DFT results

Calculations on monoclinic Cu5Au (space group C2/m) with mTASK yield a density of states within about 0.2 eV of the Fermi level of 0.258 states/eV per atom.

Calculations on cubic VIr (space group Pm-3m) with HSEsol yield a density of states within about 0.2 eV of the Fermi level of 0.618 states/eV per atom, a spin polarisation near the Fermi level of 86.35 % and a largest spin moment on one atom of 1.581 μB.

With DFT-LDA, we obtain for AgSn (space group P21/m) a density of states within about 0.2 eV of the Fermi level of 0.364 states/eV per atom and a mean Fermi velocity of 9.467 10⁵ m/s.

With r2SCAN-L, we obtain for FeNi3B2 (space group Fmm2) (remark: not the ground state) a density of states within about 0.2 eV of the Fermi level of 0.750 states/eV per atom, a spin polarisation near the Fermi level of -33.42 % and a largest spin moment on one atom of 2.215 μB.